Simulation summary

GFN1-xTB (tight binding) run on Sn4SiGe3 [R3m], -0.75% uniaxial strain along [0001] finished: energy relative to the unstrained structure = 0.473 meV/atom, uniaxial tensile stress (negative in compression) = -0.548 GPa